DFT results

[DFT-r2SCAN] intermetallic Sr2Mg2In3 (Cmcm, #63): principal EFG component Vzz at the Mg site = -0.56 ×10²¹ V/m², Mg quadrupolar asymmetry parameter ηQ = 0.55, absolute value of the nuclear quadrupole coupling constant of magnesium = 2.69 MHz, highest-frequency Mg NQR line = 0.765 MHz
[DFT-r2SCAN] intermetallic Y2AuIn (Fm-3m, #225): ε2 at 3 eV excluding the intraband (Drude) term = 12, ε2 at 5 eV excluding the intraband (Drude) term = 7.4